formula; symmetry; case; functional; distance between the Ag-Ag neighbours that the load stretches most (at 0% shear strain) [Å]; distance between the Ag-Ag neighbours that the load stretches most (at 1.4% shear strain) [Å]; distance between the Ag-Ag neighbours that the load stretches most (at 3.5% shear strain) [Å]; distance between the Ag-Ag neighbours that the load stretches most (at 7% shear strain) [Å]; distance between the Ag-Ag neighbours that the load stretches most (at 10.5% shear strain) [Å]; distance between the Ag-Ag neighbours that the load stretches most (at 12.2% shear strain) [Å]
metallic silver; Fm-3m; fully relaxed (110)[1-10] shear deformation; r²SCAN; 2.903; 2.914; 2.932; 2.964; 3.000; 3.019